First-principles data

With r2SCAN meta-GGA, we obtain for rhombohedral In2Ni3Mg2 in R-3m a reflectance dip wavelength of 460 nm and a reflectivity at the dip wavelength of 38 %.
With HSE06 hybrid DFT, we obtain for cubic N2H8PtBr6 in Fm-3m a calculated smallest direct band-gap energy E_g,dir of 1.97 eV, a calculated band gap with SOC of 1.91 eV and a calculated smallest same-k valence-to-conduction gap with SOC of 2.01 eV.
Calculations on Co3Ga2Ge2 in Immm with r2SCAN meta-GGA yield a T_C of 234 K, a MFA critical temperature T_c of 313 K, a paramagnetic Curie temperature θ_p of 313 K and a spin wave (SW) bandwidth W_SW of 403 meV.
With r2SCAN meta-GGA, we obtain for Ni6SnSb in Pmm2 an occupation n_5s per Sb atom of 1.6, a centre of gravity of the occupied Sb 5s states with respect to the Fermi energy of -11.16 eV, an occupation n_5p per Sb atom of 3.6 and a centre of gravity of the occupied Sb 5p states with respect to the Fermi energy of -5.28 eV.